Computed values

amorphous InGaZnO4 of low density (5.53 g/cm³), In atom (with a share of the trapped electrons; neighbours O at 2.08, 2.12, 2.29 and 2.45 Å; nearest metal In at 2.75 Å; 1.55 Å from the defect) at an O vacancy (charge 0; the missing O was bonded to 2 In and 1 Ga; nearest metals In at 1.5 Å, In at 2.0 Å, Ga at 2.9 Å, Ga at 3.2 Å and In at 3.2 Å)
functional: r²SCAN
remark: a learned potential made the glass
defect-induced increase in the s-electron population of the atom's sphere: 0.14